Simulation summary

With transition-state theory on r2SCAN+rVV10, we obtain for H2O adsorbed on a full inhibitor layer of trimethylamine (bound by NMe3 → C3H8N* + ½ H2; 3.2 per nm²) on bare Ru(0001) (1.57 nm² cell) (remark: this method missed its lab check on layers' densities and losses; includes a rearrangement of the surface) an Arrhenius activation energy of molecular desorption at 250 °C of 0.51 eV, a log10 of the prefactor of molecular desorption in s⁻¹ at 250 °C of 14.9, a log10 k_des (k_des in s⁻¹) for desorption of the intact molecule at 150 °C of 8.8, a log10 k_des (k_des in s⁻¹) for desorption of the intact molecule at 250 °C of 10.0, a log10 k_des (k_des in s⁻¹) for desorption of the intact molecule at 350 °C of 10.8 and a log10 k_des (k_des in s⁻¹) for desorption of the intact molecule at 450 °C of 11.3.
Calculations on H2 adsorbed on a full inhibitor layer of trichloro(propyl)silane (bound by Si(nPr)Cl3 → SiC3H7Cl2* + Cl*; 1.7 per nm²) on TiN(100) (clean surface) (cell footprint 1.78 nm²) with transition-state theory on rev-vdW-DF2//r2SCAN+rVV10 (remark: r2SCAN+rVV10 missed its lab check on layers' densities and losses) yield a log10 k_des (k_des in s⁻¹) for desorption of the intact molecule at 150 °C of 12.7.
With transition-state theory on rev-vdW-DF2//r2SCAN+rVV10, we obtain for the reaction O-H* + Ir(acac)3 → O-Ir(acac)2* + Hacac (Ir(acac)3 = tris(acetylacetonato)iridium) at a full inhibitor layer of (dimethylamino)trimethylsilane (bound by SiMe3(NMe2) + H* → SiC3H9* + C2H7N; 0.7 per nm²) on methyl-functionalized amorphous SiO2 (model of SiOCH) with 2.8 Si-CH3/nm² and 1.4 OH/nm² (lateral cell area 1.45 nm², under 10 Pa of gas) (remark: not checked against measurements; crowded by its periodic images; one patch of a glass that a learned potential made; the slab may have a lower form; with estimated vibrations) a log10 of the site-normalized net reaction rate in s⁻¹ at 150 °C, with competing channels neglected of -26.1, a log10 of the site-normalized net reaction rate in s⁻¹ at 250 °C, with competing channels neglected of -21.2 and a log10 of the site-normalized net reaction rate in s⁻¹ at 350 °C, with competing channels neglected of -18.4.
Calculations on the reaction [C2H4S2]H* + Hf(NMe2)4 → [C2H4S2]Hf(NMe2)3* + HNMe2 (Hf(NMe2)4 = tetrakis(dimethylamido)hafnium) at a full inhibitor layer of 1,2-ethanedithiol (bound by ethanedithiol + OH* → C2H5S2* + H2O; 3.3 per nm²) on amorphous HfO2 with 6.7×10¹⁴ OH/cm² (cell footprint 1.19 nm²) with r2SCAN+rVV10 (remark: one patch of a glass that a learned potential made) yield a Bader partial charge on the reacting S atom in the transition-state structure of -0.40 e, a Bader partial charge on the reacting H atom in the transition-state structure of 0.23 e, a Bader partial charge on the reacting Hf atom in the transition-state structure of 2.43 e and a Bader partial charge on the reacting N atom in the transition-state structure of -1.22 e.
Calculations on TaCl5 adsorbed on a full inhibitor layer of aniline (bound by aniline → C6H6N* + ½ H2; 2.7 per nm²), less one molecule per cell, on W(110) (clean surface) (cell footprint 1.48 nm²) with r2SCAN+rVV10 (remark: not checked against measurements) yield a ΔE_ads for the molecularly adsorbed state (negative = stable) of -3.80 eV.
With r2SCAN+rVV10, we obtain for MoO2Cl2 adsorbed on a full inhibitor layer of aniline (bound by aniline → C6H6N* + H*; 2.7 per nm²) on pristine NiSi(010) in the Pnma setting, where b is the smallest lattice parameter (cell footprint 1.13 nm²) (remark: the slab has a lower form) a shortest oxygen–nickel distance, from the molecule to the surface of 1.94 Å, a shortest molybdenum–silicon distance, from the molecule to the surface of 2.58 Å, a shortest oxygen–silicon distance, from the molecule to the surface of 1.64 Å, a height of the precursor's Mo relative to the undisturbed layer's topmost non-H atom of -2.4 Å and a total Bader charge of the adsorbed molecule of -1.80 e.
Calculations on bis(acetylacetonato)dioxomolybdenum adsorbed on a full inhibitor layer of acetylacetone (enol) (bound by Hacac + OH* → C5H7O2* + H2O; 3.6 per nm²), less one molecule per cell, on amorphous Al2O3 with 7.2 OH per nm² (1.11 nm² cell) with transition-state theory on ωB97M-V//r2SCAN+rVV10 (remark: not checked against measurements; crowded by its periodic images; one patch of a glass that a learned potential made; the slab has a lower form; with estimated vibrations) yield an Arrhenius activation energy of molecular desorption at 250 °C of 1.11 eV, a log10 k_des (k_des in s⁻¹) for desorption of the intact molecule at 150 °C of 5.3, a log10 k_des (k_des in s⁻¹) for desorption of the intact molecule at 250 °C of 7.9 and a log10 k_des (k_des in s⁻¹) for desorption of the intact molecule at 350 °C of 9.6.
Calculations on the reaction O-H* + Ru(cymene)(chd) → O-Ru(cymene)(chd·H)* (Ru(cymene)(chd) = (1,3-cyclohexadiene)(p-cymene)ruthenium) on amorphous MoO3 with 4.1 OH/nm² (model of the native oxide on Mo) (lateral cell area 1.46 nm², under 10 Pa of gas) with transition-state theory on HSE06-D3(BJ)//r2SCAN+rVV10 (remark: r2SCAN+rVV10 missed its lab check on sticking probabilities; a lower path may exist; an upper limit; from a constrained structure, not a true saddle; one patch of a glass that a learned potential made; with estimated vibrations) yield a decadic logarithm of the rate coefficient in s⁻¹ for reaction out of the adsorbed state at 250 °C of -2.7.
With optB88-vdW//r2SCAN+rVV10, we obtain for the reaction Hf(NMe2)4 → C8H23HfN4* + H* (by C-H scission; Hf(NMe2)4 = tetrakis(dimethylamido)hafnium) at a full inhibitor layer of acetic acid (bound by AcOH → C2H3O2* + ½ H2; 7.2 per nm²), less one molecule per cell, on bare Pt(111) (1.67 nm² cell) (remark: not checked against measurements; from a constrained structure, not a true saddle) an energy of the transition state with respect to the separated reactants of 0.07 eV, a transition-state energy relative to the adsorbed state of 1.61 eV and a shift of the transition-state energy by the inhibitor, inhibited less uninhibited surface, each at its best site of 2.98 eV.
With transition-state theory on rev-vdW-DF2//r2SCAN+rVV10, we obtain for the reaction Si(NCO)4 → Si(NCO)3* + NCO* on bare Cu(111) (0.88 nm² cell, gas at 10 Pa) (remark: this method missed its lab check on sticking probabilities; a higher saddle may lie on the way; an unconfirmed saddle; the product can fall back, so it assumes a further step that takes 1 s) a log10 of the site-normalized net reaction rate in s⁻¹ at 150 °C, with competing channels neglected of -9.7, a log10 of the site-normalized net reaction rate in s⁻¹ at 250 °C, with competing channels neglected of -10.3, a log10 of the site-normalized net reaction rate in s⁻¹ at 350 °C, with competing channels neglected of -11.0 and a log10 of the site-normalized net reaction rate in s⁻¹ at 450 °C, with competing channels neglected of -11.4.
With optB88-vdW//r2SCAN+rVV10, we obtain for H2 adsorbed on a full inhibitor layer of pivalic acid (bound by tBuCOOH → C5H9O* + O* + ½ H2; 2.6 per nm²) on bare Mo(110) (1.54 nm² cell) (remark: r2SCAN+rVV10 missed its lab check on layers' densities and losses) a ΔE_ads for the molecularly adsorbed state (negative = stable) of -0.09 eV.
With transition-state theory on r2SCAN+rVV10, we obtain for the reaction Mo(PhEt)2 → Mo(PhEt)* + PhEt (Mo(PhEt)2 = bis(ethylbenzene)molybdenum) on amorphous Si2N2O with 1.7 NH2, 3.4 OH and 3.4 NH per nm² (1.18 nm² cell, gas at 10 Pa) (remark: this method missed its lab check on sticking probabilities; a lower path may exist; a spin crossing wasn't calculated; a structure isn't fully relaxed; crowded by its periodic images; its edge-sharing tetrahedra may be unusually reactive; one patch of a glass that a learned potential made; the products lie above the transition state; the saddle may be that of another motion; the slab has a lower form; with estimated vibrations) a log₁₀ of the Arrhenius prefactor for the surface reaction starting from the adsorbed state, in s⁻¹, at 250 °C of 12.0 and a decadic logarithm of the rate coefficient in s⁻¹ for reaction out of the adsorbed state at 250 °C of -15.8.